Within MACE-MPA-0+D3(BJ) (machine-learned potential), InGa₃Al₄P₈ [R3m] is found to have a single-crystal elastic constant C44 of 33.71 GPa, a Hill-averaged Poisson ratio of 0.306, a Vickers hardness (empirical model) of 6.006 GPa, a polycrystalline longitudinal elastic wave velocity vl of 6.494 km s⁻¹, an aggregate shear-wave velocity VS of 3.431 km s⁻¹ and an elastic-constant Debye temperature TD of 414.7 K. Zn₂Hg₂SSe₂Te [Amm2] (using the Zn₂Cd₂SSe₂Te cell parameters) was studied in v2-sregTM (remark: doubtful: the gap is so narrow that the bands may be crossed or inverted), where its theoretical band-gap energy equals 0.05 eV. Lu₂Pt₅Si₂ [P4/mmm] was studied in PBEsol (remark: without LO-TO splitting), where its ω_max(Γ) equals 501 cm-1. Within r2SCAN, Np₂S₅ [P4₂/nmc] (remark: doubtful: it includes the strain energy of another functional's geometry) is found to have a formation energy of -1.52 eV per atom.